DFT results

PET-OMat-S (machine-learned potential) predicts that NbNi2Ga [P4/mmm] has a lowest Γ-point phonon frequency excluding acoustic modes (imaginary reported as negative) of 139.1 cm⁻¹.

DFT-PBEsol gives Ni4N [P-43m] (+2% biaxial strain in the (001) plane, other dimensions held) a nearest-neighbor distance averaged over all atoms of 1.748 Å, a shortest Ni nearest-neighbour distance of 1.748 Å and a distance from Ni to its farthest first-shell neighbor of 1.748 Å.

PET-OMat-S (machine-learned potential) gives Sr2MoMnO6 [P4/mmm] (remark: without LO-TO splitting) a highest phonon wavenumber at q = 0 (without LO–TO splitting) of 650 cm⁻¹.

WC gives K1 Li1 Nb2 O6 [R3] a formation energy per atom of -2.63 eV atom⁻¹.

DFT-PBEsol gives Ni3 Ru1 Si4 [R3] a DOS within ~0.2 eV of E_F of 0.329 states/eV per atom.

DFT-PBEsol predicts that B3 Ca3 Li1 Mg1 N6 [R-3m] (+3.6% equibiaxial strain in (0001)) has an elastic strain energy of 18.80 meV atom⁻¹ and a ⟨σ_∥⟩ (tension positive) of 6.692 GPa.

DFT-r2SCAN gives FeSbO4 (iron(III) antimonate) [Cmmm] (+2.4% uniaxial deformation along [010], cell otherwise fixed) a highest Γ-point phonon frequency of the simulation cell of 736.0 cm⁻¹, a maximum spin magnetic moment on a single atom of 3.940 Bohr magnetons, an elastic strain energy of 5.442 meV atom⁻¹ and an axial stress under uniaxial loading (tensile positive) of 6.239 GPa.

DFT-PBEsol gives Hf2 N4 Ti1 Zr1 [Cm] (remark: doubtful: it includes the strain energy of another functional's geometry) a formation energy per atom of -1.94 eV atom⁻¹.

PBEsol+D3(BJ) gives Cs1 N2 [I4/mmm] an average volume per atom of 23.8 A^3/atom.

PET-OMat-S (machine-learned potential) gives Fe2 Mn1 Ni8 Pd1 [P4mm] (ε_[001] = +1.5%, uniaxial) an average volume per atom of 11.6 A^3/atom.

DFT-PBEsol gives Cl6 Cs1 Pb2 Rb1 [P4/mmm] an average volume per atom of 35.3 A^3/atom.

HSE06@PBE predicts that Ge1 O2 Sn1 [Aem2] has a calculated VBM–CBM gap of 2.31 eV.

DFT-PBEsol predicts that Hg3 O8 Zn5 [Pm] (same cell size and shape as Cd3Zn5O8) has a calculated VBM–CBM gap of 0.00 eV.

DFT-PBEsol gives Ge7 Si1 [Cmm2] (+2% equibiaxial strain in (001)) an elastic strain energy of 8.676 meV atom⁻¹ and a ⟨σ_∥⟩ (tension positive) of 2.985 GPa.

DFT-PBEsol predicts that CoNi4Si10 [Immm] (-3% biaxial strain in the (100) plane) has a calculated VBM–CBM gap of 0.00 eV.

DFT-PBEsol gives Al3 B1 N6 Y2 [Cm] an average volume per atom of 11.6 A^3/atom.